Calculated properties

PBEsol on HSE06 geometries gives the Ti_Ga-C_O associate in beta-gallium oxide (charge 0, spin 1/2, on the Ga site with 6 O at a mean 2.00 Å and the O site with 3 Ga at a mean 1.87 Å, about Cs symmetry, nucleus: Ga with 4 O at 1.83 to 1.87 Å, 3.32 Å from the atom with the most spin, mean of 2 alike) (remark: this charge is never the stable one) an e²qQ/h for ⁶⁹Ga of 13.3 MHz and a site spin magnetisation (Voronoi-cell integration) of 0.000 electrons.
r²SCAN on HSE06 geometries gives the Mn_Ga-B_Ga associate in α-gallium nitride (charge -1, spin 5/2, about C1 symmetry, nucleus: Ga with 4 N at 1.91 to 1.96 Å, 3.25 Å from the atom with the most spin) an e²qQ/h for ⁶⁹Ga of -11.9 MHz and a site spin magnetisation (Voronoi-cell integration) of 0.010 electrons.